tetragonal K<sub>2</sub>Nd<sub>2</sub>Sb<sub>2</sub>O (I4/mmm, no. 139) by r²SCAN (remark: 4f levels left out) → calculated band gap 0.00 eV
monoclinic lanthanum copper aluminum oxide (La<sub>2</sub>CuAlO<sub>6</sub>) (P2<sub>1</sub>/c, no. 14), (101) slab by r2SCAN+U → surface energy 1.20 J/m2
monoclinic yttrium iron scandium oxide (YFeSc<sub>2</sub>O<sub>6</sub>) (Pc, no. 7) by r2SCAN+U → volume 11.3 Å³/atom
orthorhombic lanthanum palladium germanide (La<sub>3</sub>Pd<sub>3</sub>Ge) (Imm2, no. 44) by r²SCAN → shear modulus 18 GPa, Young's modulus 50 GPa
rhombohedral cobalt nickel phosphide (CoNi<sub>2</sub>P<sub>2</sub>) (R-3m, no. 166) by the learned potential PET-OMATPES, at its own relaxed structure and not DFT's → volume in a learned potential, at its own relaxed structure 12.17 Å³ per atom, formation energy in a learned potential, at its own relaxed structures -0.411 eV per atom, energy above rivals in a learned potential, at its own relaxed structures 100 meV per atom
orthorhombic MgFeAg<sub>2</sub> intermetallic (Pmma, no. 51) by r²SCAN → density 7.56 g/cm³, energy above competing phases 48 meV/atom, cohesive energy 3.10 eV/atom, states at Fermi level 0.36 per eV per atom
Mn3AlB (P63/mmc) by r²SCAN → energy of formation -0.18 eV/atom
monoclinic GaC<sub>3</sub>N<sub>5</sub> (Pm, no. 6) by r2SCAN+rVV10 → energy of formation -0.04 eV/atom
triclinic cobalt nickel aluminum silicide (Co<sub>3</sub>NiAlSi<sub>3</sub>) (P1, no. 1), (121) slab, no spin by r²SCAN → surface energy 2.26 J/m2
monoclinic SrGa<sub>2</sub>GeSiO<sub>8</sub> (P2<sub>1</sub>/c, no. 14), start: r²SCAN by GW (G0W0@r2SCAN) → calculated band gap 6.69 eV
trigonal cobalt hafnium selenide (CoHf<sub>2</sub>Se<sub>6</sub>) (P-3m1, no. 164) by r2SCAN+rVV10 → density 7.21 g/cm³, energy above competing phases 38 meV/atom, cohesive energy 4.96 eV/atom, states at Fermi level 0.06 per eV per atom
Cs2CoFe2O6 (Cm) by HSE06 → calculated band gap 2.83 eV
monoclinic BeCN<sub>2</sub> (Cc, no. 9) by HSE06 → calculated least direct gap 3.19 eV
tetragonal Tl<sub>4</sub>SiO<sub>4</sub> (I4<sub>1</sub>/a, no. 88) by r²SCAN → net moment 0.00 μB/atom
hexagonal lanthanum oxide (La<sub>3</sub>O<sub>4</sub>) (P6<sub>3</sub>/mmc, no. 194) by r²SCAN → calculated band gap 0.39 eV
hexagonal Ta<sub>2</sub>Ni<sub>8</sub>Cu<sub>2</sub>Zn<sub>5</sub>Al<sub>3</sub> (P-6m2, no. 187) by r²SCAN → density 8.91 g/cm³, energy above competing phases 71 meV/atom, cohesive energy 4.25 eV/atom, states at Fermi level 0.50 per eV per atom